crystal & symmetry & system & theory & remark & result \\
\hline
Ta$_{4}$Mo$_{2}$RuCo & R-3m & +2% biaxial strain in the (0001) plane & MACE-MPA-0 (machine-learned potential) & - & strain energy per atom 16.28 meV/atom; mean in-plane stress σ$_{∥}$ (positive = tensile) 7.989 GPa \\
Ge$_{3}$Si & P6$_{3}$mc & -1.6% biaxial strain in the (0001) plane & Tersoff (force field) & - & strain energy per atom 6.959 meV/atom; mean in-plane stress σ$_{∥}$ (positive = tensile) -3.249 GPa \\
InAlPSb & Pmm2 & +2.4% uniaxial strain along [001], other dimensions held & GGA-PBEsol & - & strain energy per atom 4.027 meV/atom; uniaxial tensile stress (negative in compression) 1.991 GPa \\
W$_{3}$MoO$_{12}$ & P4mm & -2% biaxial strain in the (001) plane & GGA-PBEsol & doubtful & strain energy per atom 15.76 meV/atom \\
LiLaVAs$_{2}$ & Pmmm & +3.6% biaxial strain in the (100) plane & LDA & doubtful & strain energy per atom 14.65 meV/atom \\
Li2BeSiO4 & C2221 & -1.5% biaxial strain in the (001) plane, other dimensions held & SevenNet-0 (machine-learned potential) & - & strain energy per atom 2.787 meV/atom; mean in-plane stress σ$_{∥}$ (positive = tensile) -3.275 GPa \\
InAlN2 & I-42d & +1.2% biaxial strain in the (001) plane & MACE-MPA-0+D3(BJ) (machine-learned potential) & - & strain energy per atom 1.881 meV/atom; mean in-plane stress σ$_{∥}$ (positive = tensile) 1.940 GPa \\
HfTiBr$_{5}$Cl$_{3}$ & P1 & +3% biaxial strain in the (001) plane, other dimensions held & PET-OMAD-S+D3(BJ) (machine-learned potential) & - & strain energy per atom 5.400 meV/atom; mean in-plane stress σ$_{∥}$ (positive = tensile) 0.959 GPa \\
TiSiC$_{2}$ & P3m1 & +2% biaxial strain in the (0001) plane & r²SCAN & - & strain energy per atom 8.925 meV/atom; mean in-plane stress σ$_{∥}$ (positive = tensile) 6.308 GPa \\
tetragonal SrZrO3 & I4/mcm & +1.6% uniaxial strain along [001], other dimensions held & rigid-ion Morse (force field) & - & strain energy per atom 4.383 meV/atom; uniaxial tensile stress (negative in compression) 5.971 GPa \\
Cr$_{3}$FeO$_{6}$ & R3 & -3% biaxial strain in the (0001) plane, other dimensions held & GGA-PBE & doubtful & strain energy per atom 26.79 meV/atom \\
CaTiMoO$_{6}$ & P312 & +2% uniaxial strain along [0001] & PET-MAD-S 1.6 (machine-learned potential) & - & strain energy per atom 1.368 meV/atom; uniaxial tensile stress (negative in compression) 1.710 GPa \\
trigonal GeSb$_{4}$Te$_{7}$ & - & +2.4% biaxial strain in the (0001) plane, other dimensions held & r²SCAN+rVV10 & - & strain energy per atom 10.84 meV/atom; mean in-plane stress σ$_{∥}$ (positive = tensile) 2.184 GPa \\
cristobalite-type BAsO$_{4}$ & - & -0.75% biaxial strain in the (110) plane & PET-OMat-S (machine-learned potential) & - & strain energy per atom 0.504 meV/atom; mean in-plane stress σ$_{∥}$ (positive = tensile) -0.909 GPa \\
In3Se2S & - & sheet, +0.5% biaxial strain in its plane & GGA-PBEsol & - & strain energy per atom 0.249 meV/atom; average in-plane stress (tensile positive) 0.359 N/m \\
ZrTiH$_{4}$ & C2/m & -3% biaxial strain in the (001) plane, other dimensions held & MACE-MPA-0 (machine-learned potential) & doubtful & strain energy per atom 15.78 meV/atom; mean in-plane stress σ$_{∥}$ (positive = tensile) -10.85 GPa \\
LiNa$_{2}$CuSe$_{2}$ & P-6m2 & -0.5% biaxial strain in the (0001) plane & PW91 & - & strain energy per atom 0.356 meV/atom; mean in-plane stress σ$_{∥}$ (positive = tensile) -0.562 GPa \\
BeO & F-43m & +1.6% biaxial strain in the (111) plane, other dimensions held & Tersoff (force field) & - & strain energy per atom 6.433 meV/atom; mean in-plane stress σ$_{∥}$ (positive = tensile) 8.406 GPa \\
Pb$_{3}$SSe$_{2}$ & C2/m & +1.2% biaxial strain in the (001) plane & SevenNet-0 (machine-learned potential) & - & strain energy per atom 1.306 meV/atom; mean in-plane stress σ$_{∥}$ (positive = tensile) 0.595 GPa \\
Sr$_{2}$AgO$_{4}$ & I4/mmm & +1.5% uniaxial strain along [100] & GGA-PBE & - & strain energy per atom 1.681 meV/atom; uniaxial tensile stress (negative in compression) 2.532 GPa \\
Sn$_{2}$Ge$_{2}$S$_{4}$TeSe$_{3}$ & - & sheet, -0.8% biaxial strain in its plane & GGA-PBEsol & - & strain energy per atom 1.675 meV/atom; average in-plane stress (tensile positive) -0.803 N/m \\
C15 CaNi2 & Fd-3m & +2.4% biaxial strain in the (001) plane & PET-OMAD-S (machine-learned potential) & - & strain energy per atom 7.687 meV/atom; mean in-plane stress σ$_{∥}$ (positive = tensile) 3.368 GPa \\
InGaS$_{2}$ & P-6m2 & +2.25% biaxial strain in the (0001) plane, other dimensions held & PBE+D3(BJ) & - & strain energy per atom 7.578 meV/atom; mean in-plane stress σ$_{∥}$ (positive = tensile) 2.371 GPa \\
CuAlPBr & - & sheet, -0.5% biaxial strain in its plane & LDA & - & strain energy per atom 0.254 meV/atom; average in-plane stress (tensile positive) -0.265 N/m \\
Hf2ZrTiO8 & Pm & +0.8% uniaxial strain along [010] & GGA-PBEsol & - & strain energy per atom 0.388 meV/atom; uniaxial tensile stress (negative in compression) 1.658 GPa \\
BaSrHf2O6 & P4/mmm & +0.5% biaxial strain in the (110) plane & PET-OMAD-S (machine-learned potential) & - & strain energy per atom 0.706 meV/atom; mean in-plane stress σ$_{∥}$ (positive = tensile) 1.594 GPa \\
TiSi$_{2}$TaC$_{4}$ & P3m1 & +1.6% biaxial strain in the (11-20) plane & PET-OMAD-S (machine-learned potential) & - & strain energy per atom 7.421 meV/atom; mean in-plane stress σ$_{∥}$ (positive = tensile) 6.140 GPa \\
HfSiO$_{4}$ & P-6m2 & +2% biaxial strain in the (10-10) plane, other dimensions held & r²SCAN & - & strain energy per atom 13.61 meV/atom; mean in-plane stress σ$_{∥}$ (positive = tensile) 4.591 GPa \\
NiAl$_{2}$In & P2/m & +1.2% biaxial strain in the (001) plane & PET-OMAD-S (machine-learned potential) & - & strain energy per atom 1.654 meV/atom; mean in-plane stress σ$_{∥}$ (positive = tensile) 1.331 GPa \\
Ni$_{3}$IrGe$_{2}$Si$_{2}$ & I4mm & -3% uniaxial strain along [110] & CHGNet 0.3.0 (machine-learned potential) & - & strain energy per atom -0.530 meV/atom; uniaxial tensile stress (negative in compression) 0.583 GPa \\
Ge$_{2}$Si & I-4m2 & -1% biaxial strain in the (001) plane & Tersoff (force field) & - & strain energy per atom 2.121 meV/atom; mean in-plane stress σ$_{∥}$ (positive = tensile) -1.580 GPa \\
In$_{2}$AlGaO$_{6}$ & R3 & -3% biaxial strain in the (0001) plane, other dimensions held & GGA-PBE & - & strain energy per atom 31.85 meV/atom; mean in-plane stress σ$_{∥}$ (positive = tensile) -16.06 GPa \\